Calculations on Ta3Se4 [P63/m, no. 176] with DFT-r2SCAN yield a shear modulus of 50 GPa and a Young's modulus of 126 GPa.

Calculations on Sc4Sb3 [I-43d] with r²SCAN+rVV10 yield a shear modulus of 42 GPa and a Young's modulus of 107 GPa.

Calculations on CoUGe [Pnma, no. 62] with DFT-r2SCAN yield a shear modulus of 52 GPa and a Young's modulus of 134 GPa.

Calculations on In2Mg3S6 [C2, no. 5] with DFT-r2SCAN yield a shear modulus of 42 GPa and a Young's modulus of 102 GPa.

Calculations on SnCu2Tl2S4 [Ibam, no. 72] with DFT-r2SCAN yield a shear modulus of 13 GPa and a Young's modulus of 34 GPa.

Calculations on Sn3NaK3Se8 [P4/nbm, no. 125] with r²SCAN+rVV10 yield a shear modulus of 11 GPa and a Young's modulus of 27 GPa.

With DFT-r2SCAN, we obtain for Ga3Co4Ti [Im-3m, no. 229] a shear modulus of 93 GPa and a Young's modulus of 237 GPa.

Calculations on Al9Co2 [P21/c, no. 14] with DFT-r2SCAN yield a shear modulus of 83 GPa and a Young's modulus of 201 GPa.